Simulation summary

compound, symmetry, case, method, remark, result
baddeleyite-type hafnia, -, "interstitial Ag (Agᵢ), spin state with total moment 0 μB for defect charge +3 and 1 μB for defect charge +2", DD-r²SCAN, such values missed their lab check, "Franck–Condon energy EFC in final charge state +3, from the ground-state geometry of initial charge state +2 1.08 eV; Huang–Rhys factor S for relaxation in charge state +3 from the geometry of charge state +2 22; effective vibrational energy ħΩ of the charge +3 state along the +3/+2 configuration coordinate 43 meV; Franck–Condon energy EFC in final charge state +2, from the ground-state geometry of initial charge state +3 1.23 eV; Huang–Rhys factor S for relaxation in charge state +2 from the geometry of charge state +3 26; effective vibrational energy ħΩ of the charge +2 state along the +3/+2 configuration coordinate 41 meV"
c-silicon, -, "As–vacancy pair (Vac_Si–As_Si), spin state with total moment 1 μB for defect charge 0 and 0 μB for defect charge -1", DD-r²SCAN, the spin is unsure; a lower electronic state was found; such values missed their lab check, "Franck–Condon energy EFC in final charge state 0, from the ground-state geometry of initial charge state -1 0.30 eV; Huang–Rhys factor S for relaxation in charge state 0 from the geometry of charge state -1 18; effective vibrational energy ħΩ of the charge 0 state along the 0/-1 configuration coordinate 17 meV; Franck–Condon energy EFC in final charge state -1, from the ground-state geometry of initial charge state 0 0.28 eV; Huang–Rhys factor S for relaxation in charge state -1 from the geometry of charge state 0 18; effective vibrational energy ħΩ of the charge -1 state along the 0/-1 configuration coordinate 15 meV"
β-Si3N4, P63/m, "Pd on Si's site, net spin 1 μB at charge +1 and 2 μB at charge 0", HISS, the spin is unsure; such values missed their lab check, "Franck–Condon energy EFC in final charge state +1, from the ground-state geometry of initial charge state 0 0.57 eV; Huang–Rhys factor S for relaxation in charge state +1 from the geometry of charge state 0 11; effective vibrational energy ħΩ of the charge +1 state along the +1/0 configuration coordinate 39 meV; Franck–Condon energy EFC in final charge state 0, from the ground-state geometry of initial charge state +1 0.62 eV; Huang–Rhys factor S for relaxation in charge state 0 from the geometry of charge state +1 11; effective vibrational energy ħΩ of the charge 0 state along the +1/0 configuration coordinate 42 meV"
alpha-quartz silica, P3₂21, "Pt on the Si site (Pt_Si), spin state with total moment 1 μB for defect charge -3 and 0 μB for defect charge -4", DD-r²SCAN, one charge is never the lowest (negative U); an unsure charge correction; such values missed their lab check, "Franck–Condon energy EFC in final charge state -3, from the ground-state geometry of initial charge state -4 1.54 eV; Franck–Condon energy EFC in final charge state -4, from the ground-state geometry of initial charge state -3 1.44 eV"